{"formula": "Au₁₆Cu₁₅Mo intermetallic", "sg": "I4/mmm", "xc": "DFT-PBEsol", "density of states within about 0.4 eV of the Fermi level [states/eV per atom]": 0.402}